First-principles data

CSi3 (space group P63mc, #186) / HISS / density of electronic states g(E) within roughly 0.2 eV on either side of the Fermi level 0.050 states/eV per atom
GaHfInZr (space group P4mm, #99) / OFR2 / density of electronic states g(E) within roughly 0.2 eV on either side of the Fermi level 0.637 states/eV per atom / Fermi-surface average of vF 4.347 10⁵ m/s
B6InTi2 (space group R-3m, #166) / SCAN / density of electronic states g(E) within roughly 0.2 eV on either side of the Fermi level 0.195 states/eV per atom
BaRu2Sb2 (space group I4/mmm, #139) / MS-PBEl / density of electronic states g(E) within roughly 0.2 eV on either side of the Fermi level 0.343 states/eV per atom